A Sb-for-Zn substitution (SbZn) in sphalerite (zinc sulfide) was studied in DD-RSH-CAM (remark: a charge may not be stable; a further charge may be stable), where its q_min (lowest stable charge state) equals -2 e.
Ge on Zn's site in Zn4SeS3 [P-43m] (an ordered alloy) was studied in DD-RSH-CAM (remark: a charge may not be stable; a further charge may be stable), where its q_min (lowest stable charge state) equals -1 e.
Bi on Cd's site in wurtzite CdS [P63mc] was studied in DD-RSH-CAM (remark: a further charge may be stable), where its q_min (lowest stable charge state) equals 0.00 e.
An interstitial Mo atom (Moᵢ) in monoclinic zirconia [P2₁/c] was studied in HSE06 (remark: a lower state may be missing; a charge may not be stable; this method missed its lab check), where its q_min (lowest stable charge state) equals -2 e.
Bi on S's site in stibnite Sb2S3 [Pnma] (on the 4c site with 3 Sb neighbours at a mean 2.75 Å) was studied in DD-RSH-CAM (remark: a further charge may be stable; this method missed its lab check), where its q_min (lowest stable charge state) equals -1 e.
Interstitial Pt in ZnInGaO4 [R3m] was studied in r2SCAN with HSE06 band edges (remark: a further charge may be stable; a lower state may be missing), where its q_min (lowest stable charge state) equals 0.00 e.
Within HSE06, an Ag-for-Ga substitution (AgGa) in Ga₃AlP₄ [P-43m] (alloy with ordered site occupancies) is found to have a q_min (lowest stable charge state) of -2 e.
Rh on In's site in InAlP2 [P-4m2] was studied in HSE06, where its q_min (lowest stable charge state) equals -2 e.
Within r2SCAN with HSE06 band edges, erbium at the lead position in orthorhombic lead zirconium oxide (4h Wyckoff site, 8 O neighbours, mean distance 2.73 Å) (remark: this method missed its lab check) is found to have a q_min (lowest stable charge state) of -1 e.
Within HSE06, interstitial Ar in cubic La2O3 [Ia-3] (remark: the carriers may be the host's own; a lower state may be missing; a further charge may be stable; this method missed its lab check) is found to have a q_min (lowest stable charge state) of -1 e.